KPdAs (space group C2/m) by HSE06 -> computed band gap 0.00 eV
CaAu$_{7}$ (space group Fm$\bar{3}$m) by r²SCAN -> mean Bader basin volume (Ca) 11.3 Å³, mean Bader basin volume (Au) 19.4 Å³